First-principles data

PBEsol run on MgTi4N5 (space group I4/m) finished: density = 5.08 g/cm³, energy above competing phases = -1 meV/atom, states at Fermi level = 0.27 per eV per atom